[r2SCAN+rVV10] C2/c Pd5B2(100) on I-42d AgInSe2(101) (remark: this method failed a lab check: work of separation): work of separation = 1.63 J/m²
[r2SCAN+rVV10] Cr2AlC(0001) [P6_3/mmc] on ZnCO3(10-14) [R-3c] (remark: this method failed a lab check: work of separation): work of separation = 1.52 J/m²
[r2SCAN+rVV10] P4/mmm PdHg(110) on Fm-3m HfN(100): work of separation = 2.06 J/m², shortest distance across = 2.27 Å, contact potential = 2.33 eV
[r2SCAN+rVV10] Fm-3m TaC(100) on Pnma SrIn2O4(001) (remark: this method failed a lab check: work of separation): work of separation = 1.75 J/m²
[r2SCAN+rVV10] InSe(0001) [P6_3/mmc] on Ba2ZrO4(001) [I4/mmm]: work of separation = 0.30 J/m², shortest distance across = 3.16 Å, interface dipole = 0.68 eV
[r2SCAN+rVV10] I4/mcm Ta2B(101) on P-4m2 Ga2AsP(100) [zincblende (110)] (remark: this method failed a lab check: work of separation): work of separation = 3.37 J/m²
[r2SCAN+rVV10] NbO2(100) [I4_1/a] on InN(10-10) [P6_3mc]: work of separation = 1.30 J/m², shortest distance across = 1.93 Å, interface dipole = -0.75 eV
[r2SCAN+rVV10] Co2MnSi(110) [Fm-3m] on SiC2N4(110) [Pn-3m] (remark: this method failed a lab check: work of separation): work of separation = 0.42 J/m²
[r2SCAN+rVV10] Ag(001) deposited on LiTaO3(10−10) (remark: this method failed a lab check: a work of adhesion's change between two substrates): work of separation = 0.67 J/m², work of adhesion (at most twice the metal's surface energy) = 0.67 J/m², contact angle = 119 degrees
[r2SCAN+rVV10] Al3Sc(111) deposited on corundum-type Al2O3(0001) (remark: this method failed a lab check: a work of adhesion's change between two substrates): work of separation = 1.14 J/m², work of adhesion (at most twice the metal's surface energy) = 1.14 J/m², contact angle = 104 degrees
[r2SCAN+rVV10] C2/c LaNbO4(22-1) on P42/nmc Zn3P2(101): work of separation = 0.86 J/m², shortest distance across = 2.07 Å, interface dipole = -0.81 eV
[r2SCAN+rVV10] Pbcn W2C(111) on Im-3m Mo(110): work of separation = 5.04 J/m², shortest distance across = 2.19 Å, contact potential = -0.28 eV
[r2SCAN+rVV10] Re(0001) on W2C(111) (ζ-Fe2N structure): work of separation = 4.14 J/m², work of adhesion (at most twice the metal's surface energy) = 4.14 J/m², contact angle = 73 degrees, spacing = 1.68 Å
[r2SCAN+rVV10] ZrW2(111) [Fd-3m] on La2O3(0001) [P-3m1] (remark: this method failed a lab check: work of separation): work of separation = 1.97 J/m²
[r2SCAN+rVV10] Al(111) [Fm-3m] on SrHg(111) [Pm-3m]: work of separation = 1.44 J/m², shortest distance across = 2.80 Å, contact potential = 1.02 eV
[r2SCAN+rVV10] ZnS(111)A [F-43m] on Er2O2Se(0001) [P-3m1]: work of separation = 1.26 J/m², shortest distance across = 2.05 Å, interface dipole = 0.50 eV
[r2SCAN+rVV10] bilayer SrThBr6: work of separation = 0.44 J/m², shear stiffness = 57.6 GPa/nm, gap between the layers' outermost nuclei = 1.196 Å
[r2SCAN+rVV10] Ra(100) [Im-3m] on ZrAl3(001) [I4/mmm]: work of separation = 1.10 J/m², shortest distance across = 3.25 Å, contact potential = -1.96 eV
[r2SCAN+rVV10] Ag3Sn(100) [Pmmn] on Co(100) [Fm-3m]: work of separation = 2.65 J/m², shortest distance across = 2.60 Å, contact potential = 0.08 eV
[r2SCAN+rVV10] KI(100) [Fm-3m] on ZrO2(100) [Pca2_1]: work of separation = 0.40 J/m², shortest distance across = 2.89 Å, interface dipole = -1.02 eV
[r2SCAN+rVV10] NiSi(001) [Pnma] on Ni3Se2(01-12) [R32]: work of separation = 2.27 J/m², shortest distance across = 2.21 Å, contact potential = -0.28 eV
[r2SCAN+rVV10] I4/mcm CoSn2(101) on Pmn21 Cu2HgSiSe4(010) (remark: this method failed a lab check: work of separation): work of separation = 0.68 J/m²
[r2SCAN+rVV10] Fe(110) deposited on MoO2(−101): work of separation = 2.78 J/m², work of adhesion (at most twice the metal's surface energy) = 2.78 J/m², contact angle = 91 degrees, spacing = 1.34 Å
[r2SCAN+rVV10] YMg(111) [Pm-3m] on GaS(0001) [P6_3/mmc] (remark: this method failed a lab check: work of separation): work of separation = 1.92 J/m²
[r2SCAN+rVV10] YAlO3(001) [Pnma] on Bi2Se3O10(100) [C2/c]: work of separation = 0.85 J/m², shortest distance across = 1.80 Å, interface dipole = -1.27 eV
[r2SCAN+rVV10] InP(110) [F-43m] on ScAlO3(100) [Pnma]: work of separation = 0.68 J/m², shortest distance across = 1.69 Å, interface dipole = 0.94 eV
[r2SCAN+rVV10] Li(110) deposited on Ta2C(0001): work of separation = 2.41 J/m², work of adhesion (at most twice the metal's surface energy) = 1.10 J/m², contact angle = 0 degrees, spacing = 2.47 Å
[r2SCAN+rVV10] Co2Si(001) [Pnma] on CdSe(110) [F-43m] (remark: this method failed a lab check: work of separation): work of separation = 1.59 J/m²
[r2SCAN+rVV10] AgYTe2(001) [P-42_1m] on HfZrO4(001) [P-1] [baddeleyite (001)]: work of separation = 0.95 J/m², shortest distance across = 2.16 Å, interface dipole = -0.39 eV
[r2SCAN+rVV10] Sc2C(0001) [P-3m1] on Co(0001) [P6_3/mmc]: work of separation = 4.06 J/m², shortest distance across = 2.60 Å, contact potential = -0.73 eV
[r2SCAN+rVV10] K(110) on N-ended TaN(11−21) (ε-TaN structure): work of separation = 1.21 J/m², work of adhesion (at most twice the metal's surface energy) = 0.26 J/m², contact angle = 0 degrees, spacing = 1.41 Å
[r2SCAN+rVV10] Pm-3m Ni3Si(110) on P63/m Si3N4(10-10) (remark: this method failed a lab check: work of separation): work of separation = 3.09 J/m²